| formula | method | B-H distance in the transition state (breaking bond) [Å] | magnitude of the transition state's imaginary frequency (rigid slab) [cm-1] | net Bader charge on the adsorbate in the transition state [e] | zero-point correction to the forward barrier [eV] |
|---|---|---|---|---|---|
| the reaction BH2Br* → BHBr* + H* on Mo(110) | rev-vdW-DF2 | 1.85 | 703 | -0.94 | -0.11 |